Calculated properties

MgCdGa [I-4m2] by SevenNet-0 (machine-learned potential) (remark: without LO-TO splitting) -> highest zone-center phonon frequency 222 cm-1
Ag2CuAl [P4/mmm] by PBE+D3(BJ) (remark: doubtful: it includes the strain energy of another functional's geometry) -> formation energy 0.0 eV/atom